Simulation summary

Compound	Space group	Theory	Result	expt.
Tl<sub>2</sub>Hg<sub>3</sub>Ge<sub>2</sub>Se<sub>8</sub>	C2, no. 5	r2SCAN+rVV10	density 6.95 g/cm³; energy above competing phases -3 meV/atom; cohesive energy 2.79 eV/atom	-
NaRh2B2	Fddd	DFT (r2SCAN)	density 5.95 g/cm³; energy above competing phases 1 meV/atom; cohesive energy 5.20 eV/atom; states at Fermi level 0.22 per eV per atom	-
RbPbF3	R3c	r2SCAN+rVV10	density 5.84 g/cm³; energy above competing phases 24 meV/atom; cohesive energy 4.03 eV/atom	-
LaAlGeI<sub>2</sub>	R3m, no. 160	r2SCAN+D4	density 4.85 g/cm³; energy above competing phases 161 meV/atom	-
cadmium diiodide	P4<sub>2</sub>/nmc, no. 137	DFT (PBE)	density 4.19 g/cm³; cohesive energy 1.74 eV/atom	CdI2 (phase not stated): cohesive energy 1.82 eV per atom (heats of formation); CdI2 (α (C6), P-3m1): density 5.67 g/cm³
CePtIn	P-62m, no. 189	DFT (PBE)	density 10.83 g/cm³; energy above competing phases -50 meV/atom; cohesive energy 4.99 eV/atom; states at Fermi level 1.56 per eV per atom	-
baria	P4/nmm, no. 129	DFT (r2SCAN)	density 6.90 g/cm³; energy above competing phases 280 meV/atom; cohesive energy 4.92 eV/atom	BaO (Fm-3m): cohesive energy 983 kJ/mol (298.15 K, enthalpy of atomisation at 298 K); BaO (rock salt, Fm-3m): density 5.992 g/cm³ (298 K, X-ray density)
InSb<sub>2</sub>Se<sub>4</sub>Br	C2/m, no. 12	r2SCAN+rVV10	density 5.65 g/cm³; energy above competing phases -8 meV/atom; cohesive energy 3.07 eV/atom	-
DyMo<sub>6</sub>S<sub>8</sub>	R-3, no. 148	DFT (r2SCAN)	density 6.06 g/cm³; energy above competing phases -27 meV/atom; states at Fermi level 0.38 per eV per atom	-
dicobalt carbide	P4<sub>2</sub>/mnm, no. 136	DFT (PBE)	density 7.73 g/cm³; energy above competing phases 127 meV/atom; cohesive energy 5.84 eV/atom; states at Fermi level 0.94 per eV per atom	Co2C (Pnnm): density 7.67 g/cm³ (X-ray density)
Ba<sub>3</sub>Mo<sub>2</sub>O<sub>2</sub>(PO<sub>4</sub>)<sub>4</sub>	P-1, no. 2	r2SCAN+U	density 4.29 g/cm³; energy above competing phases -6 meV/atom	-
Cr<sub>2</sub>ReO<sub>6</sub>	P4<sub>2</sub>/mnm, no. 136	DFT (PBE)	density 6.92 g/cm³; energy above competing phases 38 meV/atom; cohesive energy 5.67 eV/atom	-